First-principles data

| compound | symmetry | case | theory | result |
|---|---|---|---|---|
| trigonal PdGe₂O₆ | P3̄1m | temperature: 300 | r2SCAN | lattice thermal conductivity along [001] at 300 K obtained by solving the BTE with r2SCAN force constants 39.59 W/(m·K); r2SCAN gain in phonon thermal conductivity at 300 K with all elements monoisotopic 5.3 % |
| orthorhombic RhO₂ | Pbcn | - | r2SCAN+rVV10, from the optical spectrum | free-carrier plasma frequency ωp 1.53 eV |
| tetragonal Ga₂AlAs₃ | I4̄m2 | - | MPB, on r2SCAN with the gap of HSE06 | min. pitch of two adjacent waveguides operating at 1550 nm 1132 nm |
| monoclinic BaSrLa₄Be₂O₁₀ | P2₁ | - | r2SCAN, Reuss's bound at 300 K | BR (300 K, r2SCAN) 116.2 GPa |
| (210) cubic MgNi₂O₄ surface | Fd3̄m | - | r2SCAN | surface energy per unit area 1.5 J/m^2 |
| monoclinic Cs₂Hf₃O₆(O₂) | C2/m | (100) facet | r2SCAN | surface energy per unit area 0.1 J/m^2 |
| CdTe | - | bands: hse06, direction: fastest, kelvin: 300, field: 100, length: 50 | ensemble Monte Carlo (on r2SCAN's valleys corrected by HSE06) | transient electron drift velocity averaged over the initial 50 nm at 100 kV/cm 4.26 10⁷ cm/s; μe along the field (Monte Carlo) 1400 cm2/V·s |
| T2-MgAl2C2 | P-3m1 | temperature: 300 | r2SCAN | r2SCAN-BTE phonon thermal conductivity at 300 K, maximised over all directions 21.88 W/(m·K); isotope-pure κph at T = 300 K, averaged over directions (BTE, r2SCAN) 20.05 W/(m·K); four-phonon (4ph) share of scattering among the phonons responsible for heat transport at 300 K from the Peierls–Boltzmann equation in r2SCAN 7.6 %; r2SCAN BTE mean free path Λ50 at 50% thermal conductivity accumulation at 300 K 29.3 nm; phononic thermal conductivity κph parallel to the crystallographic a axis at 300 K from the BTE at the r2SCAN level 21.88 W/(m·K); b-axis lattice thermal conductivity at 300 K from the Boltzmann transport equation with r2SCAN 21.88 W/(m·K) |